Calculated properties

crystal & space group & case & method & remark & result \\
\hline
KMnP & P4/nmm & - & DFT-PBEsol & doubtful & D(E) averaged from about 0.2 eV below to about 0.2 eV above E$_F$ 0.505 states/eV per atom \\
δ′-Ti$_2$N & - & +0.8% biaxial strain parallel to (001) & DFT-PBE & - & D(E) averaged from about 0.2 eV below to about 0.2 eV above E$_F$ 0.462 states/eV per atom; total energy per atom referenced to zero strain 2.152 meV atom⁻¹; mean biaxial stress (tension positive) 3.404 GPa \\
orthorhombic tungsten ruthenium phosphide WRuP$_2$ & Pmn2$_1$ & strained +3% in shear between [100] and [001] & DFT-PBEsol & - & D(E) averaged from about 0.2 eV below to about 0.2 eV above E$_F$ 0.610 states/eV per atom; total energy per atom referenced to zero strain 4.513 meV atom⁻¹; stress in shear 3.531 GPa \\
hexagonal barium hafnium bismuth bromide Ba$_2$Hf$_2$Bi$_3$Br$_3$ & P$\bar{6}$m2 & - & DFT-PBE & - & D(E) averaged from about 0.2 eV below to about 0.2 eV above E$_F$ 0.406 states/eV per atom \\
monoclinic TiWAl$_6$ intermetallic & C2/m & +3% uniaxial strain parallel to [010] & DFT-PBEsol & - & D(E) averaged from about 0.2 eV below to about 0.2 eV above E$_F$ 0.373 states/eV per atom; total energy per atom referenced to zero strain 7.775 meV atom⁻¹; σ (uniaxial, tension positive) 5.302 GPa \\
cubic ordered ZnSe$_{0.75}$S$_{0.25}$ & Pm$\bar{3}$m & - & DFT-PBE & - & D(E) averaged from about 0.2 eV below to about 0.2 eV above E$_F$ 0.258 states/eV per atom; arithmetic mean of the Voigt and Reuss shear moduli 34.58 GPa; polycrystalline Young's modulus (Hill) 89.85 GPa; elastic tensor component C$_{11}$ 116.4 GPa; elastic tensor component C$_{12}$ 53.55 GPa; elastic tensor component C$_{44}$ 36.85 GPa \\
B2NAs & R3m & - & DFT-r2SCAN & - & D(E) averaged from about 0.2 eV below to about 0.2 eV above E$_F$ 0.032 states/eV per atom \\
beta-Nb$_2$N & P$\bar{3}$1m & -1.2% biaxial strain parallel to (0001) & r2SCAN+D3(BJ)-ATM & - & D(E) averaged from about 0.2 eV below to about 0.2 eV above E$_F$ 0.357 states/eV per atom \\
cubic manganese nitride Mn$_4$N & P$\bar{4}$3m & - & DFT-PBEsol & doubtful & D(E) averaged from about 0.2 eV below to about 0.2 eV above E$_F$ 1.310 states/eV per atom \\
hexagonal Co$_2$PBi & P$\bar{6}$m2 & - & DFT-r2SCAN & - & D(E) averaged from about 0.2 eV below to about 0.2 eV above E$_F$ 0.387 states/eV per atom; average Fermi velocity 5.291 10⁵ m/s \\
tetragonal ZnGa$_2$ intermetallic & P4/mmm & - & DFT-PBE & doubtful & D(E) averaged from about 0.2 eV below to about 0.2 eV above E$_F$ 0.301 states/eV per atom; average Fermi velocity 12.96 10⁵ m/s \\
cubic Cu$_2$AgSn intermetallic & Fm$\bar{3}$m & +2.25% biaxial strain parallel to (001) & WC & - & D(E) averaged from about 0.2 eV below to about 0.2 eV above E$_F$ 0.230 states/eV per atom; average Fermi velocity 11.52 10⁵ m/s; total energy per atom referenced to zero strain 1.702 meV atom⁻¹; mean biaxial stress (tension positive) 0.618 GPa \\
B2 LiPd & - & - & DFT-r2SCAN & - & D(E) averaged from about 0.2 eV below to about 0.2 eV above E$_F$ 0.281 states/eV per atom \\
orthorhombic HfZrGa intermetallic & Ima2 & - & DFT-PBE & - & D(E) averaged from about 0.2 eV below to about 0.2 eV above E$_F$ 0.870 states/eV per atom \\
hexagonal tantalum niobium nitride TaNb$_2$N$_3$ & P$\bar{6}$m2 & -2% uniaxial strain parallel to [11$\bar{2}$0] & DFT-PBEsol & - & D(E) averaged from about 0.2 eV below to about 0.2 eV above E$_F$ 0.084 states/eV per atom; total energy per atom referenced to zero strain 7.667 meV atom⁻¹; σ (uniaxial, tension positive) -11.66 GPa \\
tetragonal ZnGeO$_2$ & P4/nmm & - & PW91 & - & D(E) averaged from about 0.2 eV below to about 0.2 eV above E$_F$ 0.145 states/eV per atom \\